Simulation summary

NaCl-type indium monotelluride by PBE+D3(BJ) => density of states N(E) averaged over approximately EF ± 0.2 eV 0.465 states/eV per atom, average Fermi velocity 9.936 10⁵ m/s
vanadium(III) chloride (VCl₃), isolated sheet by DFT-PBEsol => density of states N(E) averaged over approximately EF ± 0.2 eV 0.958 states/eV per atom, spin polarisation near the Fermi level 100 %, highest spin magnetic moment among all atomic sites 1.773 μ_B
TiTaC₂ (P4/mmm, no. 123) by WC => density of states N(E) averaged over approximately EF ± 0.2 eV 0.294 states/eV per atom, average Fermi velocity 6.825 10⁵ m/s
NbSTe (P6̄m2, no. 187), at the lattice parameters of TiSTe by optB86b-vdW => density of states N(E) averaged over approximately EF ± 0.2 eV 1.183 states/eV per atom